Computed values

According to r2SCAN on HSE06 geometries, a vacancy on the nitrogen sublattice in aluminum nitride (AlN) (charge -2, spin 1/2, about Cs symmetry, nucleus: Al with 3 N at 1.93 to 1.96 Å, 2.74 Å from the atom with the most spin) (remark: rough, as it's sensitive to the k-mesh; the isotropic part lacks core polarization) has a ²⁷Al Fermi contact coupling A$_{iso}$ of 73.1 MHz and a ²⁷Al dipolar hyperfine coupling b (A$_∥$ = a$_{iso}$ + 2b) of -8.42 MHz.
At the DD-PBE0 on HSE06 geometries level, a fluorine-on-oxygen substitution neighboring a hydrogen interstitial in α-aluminum oxide (charge -1, spin 1/2, about C1 symmetry, nucleus: Al with 5 O at 1.85 to 2.13 Å, with the most spin) (remark: this charge is never the stable one; the isotropic part lacks core polarization) shows a ²⁷Al Fermi contact coupling A$_{iso}$ of 962 MHz and a ²⁷Al dipolar hyperfine coupling b (A$_∥$ = a$_{iso}$ + 2b) of 31.7 MHz.